First-principles data

## monoclinic HfO2 in #14, Cu–S complex (Cu_i–S_O), charge +2, spin 1/2, on the O site with 3 Hf at a mean 2.08 Å, about C1 symmetry, nucleus: O with 1 Cu at 1.93 Å and 3 Hf at 2.12 to 2.26 Å, 1.93 Å from the atom with the most spin
PBEsol on HSE06 geometries results
¹⁷O hyperfine coupling (A_xx + A_yy + A_zz)/3: -31.7 MHz
A_dip(¹⁷O) (A∥ = A_iso + 2A_dip): -15.3 MHz
¹⁷O C_Q: -3.85 MHz
atomic spin population (Voronoi partitioning): 0.092 electrons

## dissociative (e,2e) ionization of gas-phase WCl4(OH) to OH⁺ and neutral WCl4
CCSD(T)//ωB97X-D3(BJ) results
remark: not checked against measurements
0 K thermochemical threshold energy: 16.46 eV

## initially clean Si(111)-(2×2) adatom–rest-atom surface after adsorption of 1.3 Cl atoms per nm², reaction 1/2 Cl2(g) → Cl(surface), 1.53 nm² surface cell
rev-vdW-DF2//r²SCAN+rVV10 results
remark: r2SCAN+rVV10 missed its lab check on metals
average ΔE of reaction over the coverage range from zero to the present coverage: -2.51 eV

## β-phase Si3N4(0001) with surface group densities of 6.0 nm⁻² (NH2) and 6.0 nm⁻² (NH), reaction Hf-N-H* + TiCl4 → Hf-N-TiCl3* + HCl (next cycle's ligand exchange; following N-H* + HfCl4 → N-HfCl3* + HCl and then N-HfCl3* + NH3 → N-HfCl2(NH2)* + HCl and then N-HfCl2(NH2)* + NH3 → N-HfCl(NH2)2* + HCl and then N-HfCl(NH2)2* + NH3 → N-Hf(NH2)3* + HCl; the grafted Hf is bonded to one N and two NH2 of the surface), 1.50 nm² surface cell
rev-vdW-DF2//r²SCAN+rVV10 results
remark: not checked against measurements
pre-reaction adsorption energy, negative when bound: -1.84 eV
E_rxn (separated products vs. separated reactants): -0.71 eV
reaction energy ΔE, separated reactants → separated products, at the most favorable site found: -0.78 eV
reaction energy from separated reactants to adsorbed products, before desorption: -1.83 eV
energy needed to release the adsorbed product into the gas phase: 1.12 eV

## wurtzite GaN, P–Be complex (PN–BeGa), charge 0, Cs symmetry, local vibrational mode: the 5th highest of 6, in a phonon gap
r2SCAN results
proportion of the vibrational mode's kinetic energy localised on the beryllium of the defect: 0.26
fraction of the mode's kinetic energy on an N atom 1.74 Å from the defect's Be (larger fraction of 2 such atoms): 0.17
proportion of the vibrational mode's kinetic energy carried by an N neighbour 1.74 Å away from the Be of the defect (lesser share of 2 such neighbours): 0.17
squared amplitude of the normalized mass-weighted eigenvector on a P atom 2.22 Å from the defect Be: 0.12
mode kinetic energy fraction on N at 1.73 Å from the defect's Be: 0.02
mode KE fraction on one nearby Ga: 0.02

## an extra Bi atom in porous organosilicate glass (SiCOH) with two methyl groups to three Si, Fermi level at mid-gap
DD-PBE0 on r²SCAN geometries results
remark: not checked against measurements; the glass is a bond-switching model
most stable charge state: 0.00 e

## Mo2C in Pbcn, ζ-Fe2N-type structure, axes a < c < b, in shear on (010) along [001], other stresses relaxed
PBEsol results
remark: not checked against measurements; in r2SCAN an instability sets in before the peak
engineering shear strain γ_m corresponding to the stress maximum: 21 %

## (101) surface of α-cristobalite SiO2 with 4.9 Q³ silanols/nm², band of the Si-O stretch of O bonded to Mo and Si (mixed with the Mo-O stretch of O bonded to Mo and Si; one mode per cell) at the reacting site after the step O-MoOCl3* + H2S → O-MoOCl2(SH)* + HCl (earlier: MoOCl4 binds at O-H and loses Cl as HCl), cell area 1.6 nm²
PBEsol results
remark: the product may have lower forms
mean bond distance of the stretching bonds: 1.664 Å

## Zn impurity at the fcc Cu Σ9 (114)[1-10] symmetric tilt GB, on Cu sites, solute coverage 0.92 atoms/nm²
PBEsol + Landauer transport results
remark: the same calculation in r2SCAN missed its lab check on pure metals' clean boundaries; a lower structure may exist; may not be converged
impurity-induced excess boundary resistance (resistance × area): -0.001 fΩ m²
AR: 0.117 fΩ m²
R̄: 11.7 %
ballistic Landauer conductance per unit area: 1.003 ×10¹⁵ S/m²

## additional C atom in a-Ta50N32O18, mean over sampled cells, zero-point vibrations neglected
r2SCAN results
remark: not checked against measurements; a cell of the glass isn't fully settled; the settled glass's own saddles weren't calculated, which makes the barrier unsure; leaves out a cell with no converged saddle; for H in metallic glasses such barriers are mostly above the measured ones; a learned potential made the glass
E_a,perm per atom (diamond reference): 2.34 eV

## reactant complex for gas-phase oxidative addition of HF to RhCl(CO) to give RhHClF(CO), in the S = 1 spin state
PBE0-D3(BJ)//ωB97X-D3(BJ) results
remark: not checked against measurements
ΔH(298 K) relative to separated reactants: -42.7 kJ mol⁻¹

## Nb2N in #162, La diffusion by exchange with a vacancy, substitutional on the Nb site, paired with V_Nb
r2SCAN results
Bader charge of La in the lowest-energy configuration: 1.09 e
La magnetic moment in the lowest-energy configuration: 0 μB
defect relaxation volume in the ground state: 1.7 Å^3
shortest La-N distance in the lowest-energy state: 2.68 Å
shortest La-Nb distance in the lowest-energy state: 2.80 Å